1. tetragonal AlBrO$_{4}$Sb$_{2}$ (P4/mmm): HSE theoretical band gap 2.3 eV
2. cubic Na$_{2}$Rh (Fm-3m), P = 1 GPa: GGA-PBEsol volume 24 Å³/atom
3. rhombohedral Ba$_{2}$IN (R-3m): GGA-PBEsol (remark: doubtful) mean electronic relative permittivity 6.208, long-wavelength refractive index (mean over directions) 2.492
4. cubic AlNi$_{2}$ (Fd-3m), same cell size and shape as Ni$_{2}$In: HSE net moment 0.4 μB/atom
5. trigonal Hf$_{2}$S$_{4}$Se$_{2}$Ti (P-3m1): rVV10 energy of formation -1.4 eV/atom
6. YbNi4Cd (F-43m), -3% biaxial strain in the (111) plane: HISS density of states within about 0.2 eV of the Fermi level 0.465 states/eV per atom, energy relative to the unstrained cell 18.95 meV/atom, mean in-plane stress, positive in tension -7.842 GPa
7. SrPt5 (P6/mmm): r²SCAN lowest optical phonon at the zone centre (negative if imaginary) 63.54 cm⁻¹, resistivity from phonons at 300 K (in the basal plane) 19.69 μΩ cm, resistivity from phonons at 300 K (along c) 13.63 μΩ cm, electron-phonon coupling constant λ 0.319, electrons' mean free path at 300 K 8.165 nm
8. rhombohedral LuN$_{3}$W (R3c): LDA theoretical smallest direct gap 1.633 eV